Simulation summary

formula	space group	system	functional	mean lattice thermal conductivity in HSE06 at 300 K [W/(m K)]	lattice thermal conductivity in its worst direction at 300 K by the Boltzmann equation in HSE06 [W/(m K)]	ratio of the best direction's lattice thermal conductivity to the worst's at 300 K by the Boltzmann equation in HSE06	mean width of the phonons, as a share of their frequency, at 300 K by the Boltzmann equation in HSE06 [%]	share of the lattice thermal conductivity that is tunnelling between modes at 300 K by the Boltzmann equation in HSE06 [%]	observed
AlAsO4	Cmmm	temperature: 300	Boltzmann equation in the hybrid HSE06	51.1	27.15	2.59	0.83	0.64	-
B4As3P	P-43m	temperature: 300	Boltzmann equation in the hybrid HSE06	442.0	442.00	1.00	0.10	0.00	-
Ti2Al2GeO9	C2/c	temperature: 300	Boltzmann equation in the hybrid HSE06	5.5	4.79	1.31	2.66	19.96	-
wurtzite AlN	P63mc	temperature: 300	Boltzmann equation in the hybrid HSE06	332.8	311.59	1.10	0.19	0.03	thermal conductivity 180 W/(m K) (substrate ceramic)
MgGa2SiN4	I-42m	temperature: 300	Boltzmann equation in the hybrid HSE06	87.5	82.01	1.10	0.37	0.17	-
chalcopyrite AgTlS2	-	temperature: 300	Boltzmann equation in the hybrid HSE06	2.24	2.13	1.15	3.20	5.00	-
BiAgS2	C2/c	temperature: 300	Boltzmann equation in the hybrid HSE06	0.66	0.54	1.61	5.50	28.00	BiAgS2 (phase not stated): thermal conductivity 0.68 W/(m K) (298 K, lattice part, n-type)
Sr3BaCs4As4O12	R3	temperature: 300	Boltzmann equation in the hybrid HSE06	0.42	0.42	1.01	6.36	48.74	-